First-principles data

- Cu6ScO8 (Fm-3m), V_O^{0}, pure-element reservoirs, 30-atom supercell: LDA (remark: doubtful: it includes the strain energy of another functional's geometry) E_f 2.6 eV